Simulation summary

Formula, Case, Method, Remark, Ground-state Bader charge of Hf [e], "Bader charge on Hf in the core-hole state, including the charge of the hole [e]", Range of initial-state Hf 4f7/2 core-level shifts among like atoms (max − min) [eV]
aminated m-HfO2(001) with 3.8 bridging NH2/nm² and 3.8 bridging OH/nm², "surface Hf atom (bonded to 5 O and N, and to Cl of the adsorbate; 1.3 Å below the adsorbate-free surface's top heavy atom; one of 2 alike) beside intact adsorbed HfCl4, coverage 0.95 per nm²", r2SCAN on r2SCAN+rVV10 geometries, "the surface is metastable, as it has a lower form", 2.59, 2.72, 0.35